At the r2SCAN level, AlCu4Ca2Si3 (space group P-4m2, No. 115) shows a formation energy of -0.40 eV/atom.

According to r2SCAN, YThPd6 (space group P4/mmm) has a formation energy of -0.95 eV/atom.

According to r²SCAN+rVV10, CaTlPS4 (space group P21/m, No. 11) has a formation energy of -1.06 eV/atom.

According to r²SCAN+rVV10, C20H26N4NiO8 (space group P-1, No. 2) has a formation energy of -0.30 eV/atom.